{"compound": "Rb3Y3PuO8", "space_group": "R-3m", "method": "r²SCAN+U", "modulus of the Pu atomic spin moment with SO coupling [μ_B]": 3.38, "net μ_spin (SOC) [μB per formula unit]": 3.85}
{"compound": "Ag2AuBi", "space_group": "P4/mmm", "method": "DFT-r2SCAN", "principal component of the electric field gradient at the silver site [×10²¹ V/m²]": -2.00, "EFG asymmetry parameter η at the Ag site": 0.78, "principal component of the electric field gradient at the bismuth site [×10²¹ V/m²]": -16.5, "EFG asymmetry parameter η at the Bi site": 0.00, "unsigned quadrupole coupling constant (QCC) of Bi [MHz]": 169, "highest zero-field quadrupole resonance frequency of the Bi nuclei [MHz]": 28.1}
{"compound": "NiTiSnSe3", "space_group": "P21/m", "method": "DFT-HSE06", "calculated VBM–CBM gap [eV]": 0.22}
{"compound": "CrCoP2", "space_group": "P21/m", "method": "DFT-r2SCAN", "max. atomic-sphere spin moment m_s [μ_B]": 2.49}
{"compound": "Ba3Ge2As4", "space_group": "C2/c", "method": "r²SCAN+rVV10", "principal component of the electric field gradient at the germanium site [×10²¹ V/m²]": 8.79, "EFG asymmetry parameter η at the Ge site": 0.87, "unsigned quadrupole coupling constant (QCC) of Ge [MHz]": 41.7, "highest zero-field quadrupole resonance frequency of the Ge nuclei [MHz]": 6.49}
{"compound": "Ge3Sb2O9", "space_group": "P63/m", "method": "r²SCAN+rVV10 shifted to the HSE06 gap", "n_o(589 nm)": 1.92, "refractive index n in the crystallographic c direction at λ = 589 nm": 1.86}
{"compound": "KCrP2SeS6", "space_group": "C2", "method": "r²SCAN+rVV10", "electron occupation of the 3p subshell per potassium atom": 6.0, "mean energy of the filled potassium 3p states measured from the valence band edge [eV]": -13.15, "electron occupation of the 3d subshell per chromium atom": 4.7, "mean energy of the filled chromium 3d states measured from the valence band edge [eV]": -1.79, "electron occupation of the 3p subshell per phosphorus atom": 2.8, "electron occupation of the 4p subshell per selenium atom": 4.3}
{"compound": "Ba5Al5Si", "space_group": "P-6m2", "method": "DFT-r2SCAN", "real part of the relative permittivity at 633 nm": 2.9, "imaginary part of the dielectric function at 633 nm": 20}
{"compound": "K2BaPb4", "space_group": "C2/c", "method": "DFT-r2SCAN", "avg. Bader charge (K) [e]": 0.72, "avg. Bader charge (Ba) [e]": 1.28, "avg. Bader charge (Pb) [e]": -0.68}
{"compound": "AgBiO2", "space_group": "P21/m", "method": "r²SCAN+rVV10", "hole effective mass m_h* at 17° from [001] [m0]": 2.3, "m* of holes at 17° from the normal to (100) [m0]": 4.4, "effective hole mass parallel to b [m0]": 5.2}
{"compound": "CaRhSn3", "space_group": "I4mm", "method": "DFT-r2SCAN", "intraband plasma frequency [eV]": 3.98, "Fermi-surface rms average of v_F [×10⁵ m/s]": 6.48, "electrical resistivity times electron MFP [×10⁻¹⁶ Ω m²]": 20.9, "ħω_p,min [eV]": 3.64, "maximum plasma frequency [eV]": 4.58, "ρ_0λ along the best axis [×10⁻¹⁶ Ω m²]": 16.0}
{"compound": "AgGa3", "space_group": "Pmm2", "method": "DFT-r2SCAN", "avg. Bader charge (Ag) [e]": -0.17, "avg. Bader charge (Ga) [e]": 0.06}
{"compound": "CaIrZn11", "space_group": "C2/m", "method": "DFT-r2SCAN", "single-crystal elastic constant C46 [GPa]": 0.1}
{"compound": "YMoFe11", "space_group": "Imm2", "method": "DFT-r2SCAN", "intraband plasma frequency [eV]": 2.34, "Fermi-surface rms average of v_F [×10⁵ m/s]": 2.08, "electrical resistivity times electron MFP [×10⁻¹⁶ Ω m²]": 20.5, "ħω_p,min [eV]": 2.13, "maximum plasma frequency [eV]": 2.53, "ρ_0λ along the best axis [×10⁻¹⁶ Ω m²]": 18.5}
{"compound": "Sr2MnMoO6", "space_group": "I4/m", "method": "r²SCAN+U", "m_e* (DOS) [m0]": 3.9, "effective conduction band density of states (300 K) [cm^-3]": 2e+20, "gap to the next-higher conduction band in the same spin channel [eV]": 0.32, "effective mass of holes [m0]": 2.3, "valence band DOS mass [m0]": 3.9, "valence band effective density of states N_v at 300 K [cm^-3]": 1.9e+20}
{"compound": "HfTi4Zn", "space_group": "P4/mmm", "method": "DFT-r2SCAN", "hyperbolic window width [eV]": 0.00, "mean ε2 over 800–2500 nm (interband only, no Drude term)": 38}
{"compound": "shandite-type Ni3Sn2S2", "space_group": "R-3m", "method": "DFT-r2SCAN", "intraband plasma frequency [eV]": 3.28, "Fermi-surface rms average of v_F [×10⁵ m/s]": 4.08, "electrical resistivity times electron MFP [×10⁻¹⁶ Ω m²]": 20.6, "ħω_p,min [eV]": 2.30, "maximum plasma frequency [eV]": 3.67, "ρ_0λ along the best axis [×10⁻¹⁶ Ω m²]": 17.1}
{"compound": "C7H8AuBrN2", "space_group": "P-1", "method": "r²SCAN+rVV10", "hull distance [meV per atom]": 343, "E_coh per atom [eV per atom]": 4.55, "density ρ [g/cc]": 3.12, "formation enthalpy with spin-orbit coupling [eV per atom]": 0.062}
{"compound": "Na6Sn2Se7", "space_group": "C2/c", "method": "r²SCAN+rVV10", "m_e* (DOS) [m0]": 0.31, "effective conduction band density of states (300 K) [cm^-3]": 4.3e+18, "energy separation to the next conduction band [eV]": 0.45, "effective mass of holes [m0]": 1.6, "valence band DOS mass [m0]": 2.6, "valence band effective density of states N_v at 300 K [cm^-3]": 1e+20}
{"compound": "Sm5Ru2", "space_group": "C2/c", "method": "DFT-r2SCAN", "electron occupation of the 5d subshell per samarium atom": 2.1, "Sm 5d-band center vs. E_F (occupied states) [eV]": -1.72, "electron occupation of the 4d subshell per ruthenium atom": 7.5, "Ru 4d-band center vs. E_F (occupied states) [eV]": -1.98}
{"compound": "Au3Sn2Bi2", "space_group": "C2/m", "method": "r²SCAN+rVV10", "unscreened Drude plasma frequency ħω_p [eV]": 5.84, "minimum principal-axis bare plasma energy ħω_p,min [eV]": 4.64, "energy of the lowest-lying plasmon [eV]": 10.88, "−Re(ε)/Im(ε) at a wavelength of 633 nm": 0.49, "solar absorptance of an opaque sample [%]": 29, "light transmittance τ_v of a 10 nm layer [%]": 16}
{"compound": "Pd2CuIn", "space_group": "I4/mmm", "method": "DFT-r2SCAN", "intraband plasma frequency [eV]": 7.06, "Fermi-surface rms average of v_F [×10⁵ m/s]": 11.0, "electrical resistivity times electron MFP [×10⁻¹⁶ Ω m²]": 11.0, "ħω_p,min [eV]": 6.16, "maximum plasma frequency [eV]": 8.58, "ρ_0λ along the best axis [×10⁻¹⁶ Ω m²]": 7.64}
{"compound": "Cs3PaSe8", "space_group": "I-42m", "method": "r²SCAN+rVV10", "Se–Se nearest-neighbor distance [Å]": 2.37, "nearest-neighbour bond length d(Pa–Se) [Å]": 2.82, "nearest-neighbour bond length d(Cs–Se) [Å]": 3.41}
{"compound": "DySBr", "space_group": "Pmmn", "method": "r²SCAN+rVV10", "remark": "4f levels left out", "hull distance [meV per atom]": 0.0, "density ρ [g/cc]": 5.26, "experiment": "density = 5.24 g/cm³ (FeOCl type, X-ray density)"}
{"compound": "C28H24N2O2S", "space_group": "C2", "method": "r²SCAN+rVV10", "unsigned quadrupole coupling constant (QCC) of N [MHz]": 4.75, "highest zero-field quadrupole resonance frequency of the N nuclei [MHz]": 3.62, "principal component of the electric field gradient at the sulfur site [×10²¹ V/m²]": -28.2, "EFG asymmetry parameter η at the S site": 0.59, "unsigned quadrupole coupling constant (QCC) of S [MHz]": 47.3, "highest zero-field quadrupole resonance frequency of the S nuclei [MHz]": 25.0}
{"compound": "Pd2Pt2P", "space_group": "Ccc2", "method": "DFT-r2SCAN", "avg. Bader charge (Pd) [e]": 0.06, "avg. Bader charge (Pt) [e]": -0.19, "avg. Bader charge (P) [e]": 0.25}
{"compound": "BaZn2Si2O7", "space_group": "Cmcm", "method": "DFT-r2SCAN", "bulk elastic modulus [GPa]": 97}
{"compound": "Sc2CrTeO8", "space_group": "Cmmm", "method": "DFT-r2SCAN", "electron effective mass [m0]": 3.80}
{"compound": "FeF3", "space_group": "R-3", "method": "r²SCAN+U+rVV10", "m_n* parallel to the (001) plane [m0]": 46}
{"compound": "Gd3BiRu4O14", "space_group": "R-3m", "method": "DFT-r2SCAN", "principal component of the electric field gradient at the gadolinium site [×10²¹ V/m²]": -24.9, "EFG asymmetry parameter η at the Gd site": 0.09, "unsigned quadrupole coupling constant (QCC) of Gd [MHz]": 766, "highest zero-field quadrupole resonance frequency of the Gd nuclei [MHz]": 383, "principal component of the electric field gradient at the bismuth site [×10²¹ V/m²]": -11.3, "EFG asymmetry parameter η at the Bi site": 0.63}
{"compound": "MoNi12Ga3", "space_group": "P4/mmm", "method": "DFT-r2SCAN", "calculated VBM–CBM gap [eV]": 0.00}
{"compound": "PdAuF5", "space_group": "C2/c", "method": "DFT-HSE06", "max abs(m) in Pd atomic spheres [μ_B]": 0.60, "max abs(m) in Au atomic spheres [μ_B]": 0.52}